Simulation summary

We ran optB86b-vdW on V_W⁰ in Si4TiW (F222) (simulation box of 36 atoms) and found that its density of states within about 0.4 eV of the Fermi energy is 0.346 states/eV per atom.
We ran PBE on Si5Sn3 (P3m1) (remark: doubtful) and found that its density of states within about 0.4 eV of the Fermi energy is 0.168 states/eV per atom.
When β-CeIr2Si2 is calculated with r2SCAN, the density of states within about 0.4 eV of the Fermi energy is 0.770 states/eV per atom, the spin polarization near E_F is 33.59 % and the largest single-site spin moment (m_max) is 0.521 Bohr magnetons.
When K3O2Pt (P42/mnm) is calculated with rev-vdW-DF2 (remark: doubtful), the density of states within about 0.4 eV of the Fermi energy is 0.744 states/eV per atom.
We ran WC on Sc3TiN4 (Pm-3m) and found that its density of states within about 0.4 eV of the Fermi energy is 0.162 states/eV per atom.
We ran LDA on V_Ta⁰ in C3Ta2Zr (P-3m1) (simulation box of 24 atoms) and found that its density of states within about 0.4 eV of the Fermi energy is 0.270 states/eV per atom.
We ran PBE+D3(BJ) on V_S⁰ (next to 2 Sn and 1 Ta) in S4SnTa (P2/m) (simulation box of 24 atoms) and found that its density of states within about 0.4 eV of the Fermi energy is 0.267 states/eV per atom.
When Ge2Si2TiZr (C2) is calculated with r2SCAN, the density of states within about 0.4 eV of the Fermi energy is 0.329 states/eV per atom.
When Si_i⁰ in Pd2Si (I4/mmm) (24-atom simulation cell, +1.5% equibiaxial strain parallel to (001)) is calculated with rev-vdW-DF2, the density of states within about 0.4 eV of the Fermi energy is 0.464 states/eV per atom.
When Zn4ZrP2As2 (P4/mmm) is calculated with PBE, the density of states within about 0.4 eV of the Fermi energy is 0.175 states/eV per atom, the isotropic shear modulus μ (Hill approximation) is 35.66 GPa, the E_VRH is 92.54 GPa, the second-order elastic constant C11 is 134.2 GPa, the second-order elastic constant C12 is 40.23 GPa and the second-order elastic constant C13 is 45.78 GPa.
When Zn_Si (next to 4 Pd and 4 Pt) in GePd2Pt2Si (Cm) (substitution level 1/6) is calculated with r2SCAN, the density of states within about 0.4 eV of the Fermi energy is 0.348 states/eV per atom.
When F_N in rock-salt HfN (Fm-3m) (substitution level 1/16) is calculated with r2SCAN, the density of states within about 0.4 eV of the Fermi energy is 0.295 states/eV per atom.